Calculated properties

When HfZrV2Ge2 [P4mm] is calculated with WC, the electronic density of states near the Fermi level (within about 0.4 eV) is 0.491 states/eV per atom.